{"formula": "SrSc2NbO6", "sg": "R32, no. 155", "xc": "r2SCAN meta-GGA", "density of electronic states g(E) within roughly 0.2 eV on either side of the Fermi level [states/eV per atom]": 0.456}
{"formula": "Ti3NbSi2Ge2", "sg": "Pmmm, no. 47", "case": "at 16 GPa", "xc": "DFT (PBEsol)", "density of electronic states g(E) within roughly 0.2 eV on either side of the Fermi level [states/eV per atom]": 0.554}
{"formula": "GaAs", "xc": "HSE06 hybrid DFT", "calculated E_g (direct) [eV]": 0.915, "lab value": "band gap = 1.42 eV (sphalerite, 298 K)"}
{"formula": "NiSi2", "sg": "Fm-3m", "case": "+3% biaxial strain in the (111) plane", "xc": "vdW-DF-C09", "total DOS at the Fermi energy [states/eV per atom]": 0.317, "mean Fermi velocity ⟨v_F⟩ [10⁵ m/s]": 6.642, "average in-plane normal stress (+ tensile, − compressive) [GPa]": 7.304}
{"formula": "ordered Sn0.5Ge0.5Se", "case": "2D sheet, uniaxial strain of +1.6% in the sheet plane, transverse to the shortest primitive vector", "xc": "DFT (PBEsol)", "in-plane strain perpendicular to the loading direction [%]": -0.795}
{"formula": "ordered Sn0.5Si0.5As", "sg": "P3m1, no. 156", "xc": "RPBE", "density of electronic states g(E) within roughly 0.2 eV on either side of the Fermi level [states/eV per atom]": 0.394, "mean Fermi velocity ⟨v_F⟩ [10⁵ m/s]": 5.664}
{"formula": "LiI", "sg": "Fm-3m, no. 225", "case": "-3% isotropic strain within the (001) plane", "xc": "HSE06@PBE", "calculated E_g (direct) [eV]": 5.580, "lab value": "unstrained LiI (NaCl structure, Fm-3m): band gap = 6.1 eV"}
{"formula": "K3Cl2I", "sg": "P-6m2, no. 187", "case": "at 6 GPa", "xc": "WC", "electron effective mass m* [m0]": 0.46}